Simulation summary

1. ordered Hg0.25Zn0.75S in P-43m, #215: DFT-r2SCAN Fröhlich polaron constant α of conduction electrons 0.608, electron polaron binding energy Ep 20 meV, polaronic electron mass 0.18 m_0, Fröhlich α (holes) 1.41, polaronic binding energy of a hole 46 meV, polaron effective mass mp* (holes) 1.3 m_0
2. Sc2(HPO3)3 in P6_3/m, #176: DFT-r2SCAN Fröhlich polaron constant α of conduction electrons 4.54, electron polaron binding energy Ep 377 meV, average LO phonon energy 78 meV
3. Sr2AlO3F in P4/nmm, #129: DFT-r2SCAN Fröhlich polaron constant α of conduction electrons 2.71, electron polaron binding energy Ep 172 meV, polaronic electron mass 0.97 m_0, Fröhlich α (holes) 4.90, polaronic binding energy of a hole 318 meV, average LO phonon energy 61 meV
4. NaErO2 in R-3m: DFT-r2SCAN Fröhlich polaron constant α of conduction electrons 2.04, electron polaron binding energy Ep 140 meV, polaronic electron mass 0.60 m_0, average LO phonon energy 67 meV
5. MgHfWO6 in P4_2nm, #102: DFT-r2SCAN Fröhlich polaron constant α of conduction electrons 3.46, electron polaron binding energy Ep 301 meV, polaronic electron mass 4.9 m_0, Fröhlich α (holes) 3.31, polaronic binding energy of a hole 289 meV, polaron effective mass mp* (holes) 4.3 m_0
6. BaSeO3 in P2_1/m, #11: DFT-r2SCAN Fröhlich polaron constant α of conduction electrons 4.50, electron polaron binding energy Ep 176 meV, polaronic electron mass 3.7 m_0, Fröhlich α (holes) 6.10, average LO phonon energy 37 meV
7. Cs2AgNbS4 in Fddd, #70: r2SCAN+rVV10 and r2SCAN Fröhlich polaron constant α of conduction electrons 7.67, Fröhlich α (holes) 4.84, polaronic binding energy of a hole 84 meV, average LO phonon energy 16 meV
8. Cs3In2Br9 in P6_3/mmc, #194: r2SCAN+rVV10 and r2SCAN Fröhlich polaron constant α of conduction electrons 4.26, electron polaron binding energy Ep 64 meV, polaronic electron mass 2.1 m_0, Fröhlich α (holes) 6.56, average LO phonon energy 14 meV